Computed values

Crystal, Symmetry, System, Functional, Cell volume per atom [Å^3/atom]
B5P2AsSb2, R3m, R3m order with 12% unlike pairs, DFT-HSE06, 14.4
C₂H₃AuClN, "P2₁/m, #11", under an applied pressure of 0.5 GPa, rVV10, 13.5
calcium iron nitride Ca₂Fe₂N₃, "C2/m, #12", uniaxially strained by -1.6% along [010], PET-OMat-S (machine-learned potential), 12.6
FePbTeO6, P312, -, DFT-PBEsol, 13.3
TaV₇ intermetallic, "I4/mmm, #139", under an applied pressure of 12 GPa, DFT-PBEsol, 12.8
chromium hafnium fluoride CrHfF₆, "I4/mmm, #139", under an applied pressure of 6 GPa, DFT-PBEsol, 15.8
MgHg2SSe2, Cmc21, -, mBEEF, 27.1
CH7P7O4, Pc, +1% biaxial strain in the (100) plane, r2SCAN+D3(BJ), 14.6